Computed values

Task: estimate the r²SCAN result for Hf4GaPN2 (P-6m2).
Answer: Hf 5d partial density of states at the Fermi level per eV per Hf atom 0.43, Ga 4s partial density of states at the Fermi level per eV per Ga atom 0.036, Ga 4p partial density of states at the Fermi level per eV per Ga atom 0.30, P 3p partial density of states at the Fermi level per eV per P atom 0.063 and N 2p partial density of states at the Fermi level per eV per N atom 0.062

Task: estimate the r2SCAN+rVV10 result for SnTe<sub>5</sub>Zr<sub>4</sub> (C2/m, #12).
Answer: lightness in the CIE L*a*b* color space 69, CIELAB a* (+ red, − green) -1, b* coordinate in CIELAB colour space 5 and chroma (C*<sub>ab</sub>) 5